First-principles data

| compound | space group | system | method | remark | result |
|---|---|---|---|---|---|
| cubic Mg3CdSe4 (magnesium cadmium selenide) | P-43m, No. 215 | cadmium self-interstitial | r²SCAN+rVV10 | - | binding energy Eb of one inserted Cd atom -2.92 eV; volume change on inserting one Cd atom 27.5 Å³; ΔM_tot of the cell on adding one Cd atom 0.00 μB |
| cubic Sc4C3 (scandium carbide) | I-43d, No. 220 | cadmium in an interstitial position | DFT (r2SCAN) | with the framework broken | binding energy Eb of one inserted Cd atom -6.64 eV |
| MgCd2Se2S | Cmc21 | interstitial Cd | r²SCAN+rVV10 | - | binding energy Eb of one inserted Cd atom -2.32 eV; volume change on inserting one Cd atom 23.8 Å³; ΔM_tot of the cell on adding one Cd atom 0.00 μB |